Compound  Symmetry  Case  Theory  Remark  Result  experiment
NbWC2  P4/mmm  (110) surface, 6.6 Å film  GGA-PBEsol  -  work function 4.09 eV  -
SrAgSF(100)  P4/nmm  4.0 Å thick film  HSE06@PBE  -  theoretical band gap 2.27 eV  -
B1 lead monotelluride  -  -  HSE06 hybrid DFT  -  theoretical band gap 1.01 eV  band gap 0.31 eV (direct)
SrPbZrTiO6  Pmm2  -  GGA-PBEsol  -  formation energy per atom -2.87 eV atom⁻¹  -
titanium disulphide  P6$_{3}$/mmc  free-standing 2D crystal, 3-layer-thick film  PBE+D3(BJ)  -  mean distance to the closest neighbouring atom 2.432 angstrom; thickness t measured between outermost atomic centres 14.86 angstrom; average spacing between adjacent layers 5.917 angstrom  -
WHfS$_{2}$Se$_{2}$  Pm  -  PBE+D3(BJ)  -  formation energy per atom -0.93 eV atom⁻¹  -
lithium vanadium oxyfluoride(110)  C2/m  7.9 Å thick film  GGA-PBEsol  -  ionization potential (IP) 3.14 eV  -
K4PtNiH4  P4/mmm  (110) surface, 11.4 Å film  GGA-PBEsol  -  theoretical band gap 0.26 eV  -
Ti2NO  R-3m  -  SevenNet-l3i5 (machine-learned potential)  -  mean atomic volume 10.0 A^3/atom  -
RePtS$_{2}$Te$_{2}$(110)  Imm2  10.2 Å thick film  GGA-PBE  doubtful: it includes the strain energy of another functional's geometry  surface energy 0.42 J/m2  -
WC-type molybdenum monocarbide  -  -  PET-OMAD-S (machine-learned potential)  -  formation energy per atom -0.22 eV atom⁻¹  formation enthalpy -8.4 kJ/mol (simple hexagonal, 298 K)
Y$_{2}$ScAlO$_{6}$  R$\bar{3}$  -  vdW-DF-C09  -  electron effective mass 0.82 m_e  -
MgZnSe$_{2}$  P3m1  neutral Zn vacancy (V$_\text{Zn}$), 36-atom supercell  DFT-LDA  doubtful: the moment doesn't fit the electron count, so bands are partly filled on this k-mesh  net spin magnetic moment per cell 1.499 μ_B; maximum local spin moment 0.171 μ_B  -
monoclinic tungsten diphosphide(100)  -  3.7 Å thick film  AM05  -  work function 4.62 eV  -
HfZrTi4V2Si8  Cmmm  -  GGA-PBEsol  -  D(E) averaged from about 0.4 eV below to about 0.4 eV above E$_{F}$ 0.611 states/eV per atom  -
Fe$_{2}$CoPd  P4/mmm  -  EAM (force field)  without LO-TO splitting  ω$_{max}$(Γ) 283 cm⁻¹  -
Ti$_{2}$HfCN$_{2}$(10$\bar{1}$0)  P$\bar{3}$m1  8.0 Å thick film  GGA-PBEsol  -  D(E) averaged from about 0.2 eV below to about 0.2 eV above E$_{F}$ 0.403 states/eV per atom  -
MnFe2Co  P3m1  (11-20) surface, 6.1 Å film  GGA-PBEsol  doubtful  surface energy 3.94 J/m2  -
barium monosilicide(100)  Cmcm  7.4 Å thick film  r2SCAN meta-GGA  -  D(E) averaged from about 0.2 eV below to about 0.2 eV above E$_{F}$ 0.751 states/eV per atom  -
Li$_{2}$Si  R$\bar{3}$m  As replacing Si (As$_\text{Si}$), 1 out of 8  r2SCAN meta-GGA  -  D(E) averaged from about 0.4 eV below to about 0.4 eV above E$_{F}$ 0.195 states/eV per atom  -
ScZnAlO4  R3m  neutral Al vacancy, 28-atom cell, from the pure elements  GGA-PBEsol  -  formation energy E$_{f}$ 11.41 eV  -
TiMoS$_{2}$Se$_{2}$  P3m1  P replacing Se (P$_\text{Se}$) (next to 3 Ti), 1 out of 8  rev-vdW-DF2  -  D(E) averaged from about 0.4 eV below to about 0.4 eV above E$_{F}$ 0.310 states/eV per atom  -
Sn$_{2}$Ge$_{5}$Si  R3m  neutral Ge-on-Sn antisite (Ge$_\text{Sn}$) (next to 1 Ge and 3 Sn), relative to the pure elements, supercell of 32 atoms  GGA-PBEsol  -  formation energy E$_{f}$ -0.26 eV  -
FeAl  Pm-3m  (110) surface, 8.0 Å film  PW91  doubtful: it includes the strain energy of another functional's geometry  surface energy 1.97 J/m2  -